Computed values

MoWO₆ [P4/n, tetragonal]
functional: rev-vdW-DF2
formation energy from the elements: -2.19 eV per atom

InGaNSb [R3m]
functional: HSE06
formation energy from the elements: 0.14 eV per atom

Ti₃Pt₂Si [P4/mmm, tetragonal]
functional: HSE06
formation energy from the elements: -0.86 eV per atom

TiAlH₆ [R-3, rhombohedral]
functional: HSE06
remark: doubtful: a missing or small moment may come from starting with too little spin, or none
formation energy from the elements: 0.09 eV per atom

Ir₂MnGa [P4/mmm, tetragonal]
functional: GGA-PBEsol
formation energy from the elements: -0.25 eV per atom

CsAuO₂ [C2/m, monoclinic]
functional: GGA-PBEsol
remark: doubtful: two programs disagree under PBEsol
formation energy from the elements: -0.78 eV per atom

TlPO₄ [I-4, tetragonal]
functional: GGA-PBEsol
formation energy from the elements: -1.61 eV per atom

ZnSbO₂I [P2₁/m, monoclinic]
functional: HSE06
remark: doubtful: it relaxed to a cell whose proportions differ from the given one's by over 8%
formation energy from the elements: -1.16 eV per atom

NbPd5Zn [P4/mmm]
functional: SG4
formation energy from the elements: -0.39 eV per atom

ScInCaSe₃ [Cmcm, orthorhombic]
functional: MACE-MPA-0 (machine-learned potential)
formation energy from the elements: -1.28 eV per atom

BaPdAlSi₂ [I4mm, tetragonal]
functional: LDA
formation energy from the elements: -0.54 eV per atom

Be₂Sn₂P₃Sb [C2, monoclinic]
functional: GGA-PBEsol
formation energy from the elements: -0.14 eV per atom

In₅N₂PSbAs [Cm, monoclinic]
functional: HSE06
formation energy from the elements: 0.05 eV per atom

Pt₃Pd₃Ag₃In₂Si [Cmm2, orthorhombic]
functional: PET-OMat-S (machine-learned potential)
formation energy from the elements: -0.30 eV per atom

LuNi4Sn [F-43m]
functional: optB88-vdW
formation energy from the elements: -0.41 eV per atom

CuSnGe₂O₆ [R3, rhombohedral]
functional: LDA
formation energy from the elements: -1.65 eV per atom